First-principles data

LAK on r²SCAN geometries gives an In atom (bonded to 5 O; 3.38 Å from the defect) at an O vacancy holding one H (charge +1; as H on metal; the missing O was bonded to 2 In and 1 Ga; nearest metals Ga at 1.8 Å, In at 2.3 Å, In at 2.4 Å, Ga at 3.3 Å and Zn at 3.4 Å) in low-density amorphous InGaZnO4 (4.75 g/cm³) (remark: such values missed their lab check, which had only other elements; a learned potential made the glass) a C_Q(¹¹⁵In) of 159 MHz.